First-principles data

* Al2Ga2AsSb3(010) (space group Cm), 10.7 Å film: hybrid DFT (HSE06) calculated minimum direct energy gap 1.415 eV